DFT results

- Hf0.5Zr0.5O2:(Mg,Nb) in the polar Pca2₁ phase, on 6.25% and 12.5% of cation sites respectively, zero pressure, one Hf13Zr13Nb4Mg2O64 SQS: r2SCAN+rVV10 mean Bader charge on Nb atoms 2.87 e, mean Bader charge on Hf atoms 2.73 e, mean Bader charge on Zr atoms 2.69 e, mean Bader charge on Mg atoms 1.78 e, mean Bader charge on O atoms -1.33 e